Computed values

* Ga2Al3P5 (space group Cm): GGA-PBEsol median optical transition energy 4.534 eV
* Mo3Si4Ge2 (space group C2, no. 5): HSE03 median optical transition energy 3.256 eV
* BaAlGaB2O7 (space group R3, no. 146): HSE median optical transition energy 13.41 eV
* Rb2CdZnF6 (space group Fm-3m), Hg substituting for Cd, 1 in 4: GGA-PBEsol median optical transition energy 12.94 eV
* BeAg2SiSe4 (space group I-4, no. 82): r²SCAN median optical transition energy 5.479 eV
* Cu2ZnGa2S5 (space group Cm): HSE median optical transition energy 7.012 eV
* LaScVAsO8 (space group I-4m2, no. 119): M11-L median optical transition energy 8.025 eV
* BaSrPbS4 (space group P21/m, no. 11): M11 median optical transition energy 11.43 eV